First-principles data

Crystal; Symmetry; System; Method; Result; observed
hexagonal GaN; -; uniaxial [112̄0] strain of -1.2%; rMS-RPBEl; "strain energy 1.324 meV per atom; uniaxial tensile stress (negative in compression) -2.974 GPa"; -
BiErPt; F4̄3m; constrained to the ErPtSb lattice; PBEsol; theoretical E_g 0.0 eV; -
Li2InGaTe4; I-4; -; HSE06; volume 32 Å³ per atom; -
Y2AsTe; R3m; on the lattice of Sc2AsTe; r2SCAN+SOC; "mean density of states in a window of roughly ±0.2 eV centred on E_F 0.450 states/eV per atom; ⟨v_F⟩ 4.302 10⁵ m/s"; -
As₄Ga₇Sb₃; R3m; -; PBEsol; "elastic modulus C44 31.93 GPa; ν_H 0.257; calculated Vickers hardness (empirical relation) 5.205 GPa; speed of sound (longitudinal, polycrystalline) 4.407 km s⁻¹; aggregate shear-wave velocity V_S 2.519 km s⁻¹; elastic-constant Debye temperature T_D 284.3 K"; -
BiK₃Te₄; I4̄3m; -; r²SCAN; volume 39 Å³ per atom; -
Lu₂Se₃; R3̄c; -; HSE06; theoretical E_g 2.9 eV; -
InS; Pnnm; -1% biaxial strain in the (100) plane; WC; theoretical E_g 1.5 eV; unstrained InS (β, orthorhombic, Pnnm): band gap 2.07 eV (indirect)
CaPtSiGe2; I4mm; -; SCAN+rVV10; theoretical E_g 0.0 eV; -
HfTiAl4; F-43m; -; LDA; mean density of states in a window of roughly ±0.2 eV centred on E_F 0.389 states/eV per atom; -
Cd₂GaLiTe₄; I4̄2m; -; HSE06; volume 33 Å³ per atom; -
AsCuNa₂S₄; I4̄2m; -; WC; theoretical E_g 0.8 eV; -